First-principles data

one O<sub>2</sub> molecule on monolayer h-BN (free-standing) with a bicyclic 10-atom pore, one H on each of its 8 edge atoms, the relaxed defect's two sides differ, and one is called the upper | RPBE-D3(0) on r2SCAN+rVV10 geometries (remark: r2SCAN+rVV10 missed its lab check on the few such cases measured; bonds of the sheet break open; the molecule pulls one of the sheet's atoms from its place; one such state, which may not be the lowest) | energy relative to the free gas (chemisorbed) -1.84 eV
Li interstitial near the SiO<sub>2</sub>/Si<sub>3</sub>N<sub>4</sub> interface, 3.2 Å into the amorphous SiO2 from interface 2, bonded to 3 O at charge +1, Fermi level at the VBM of amorphous Si3N4, against bcc Li | DFT (r2SCAN) (remark: one site in one model; not checked against measurements) | formation energy (charge +1) -2.86 eV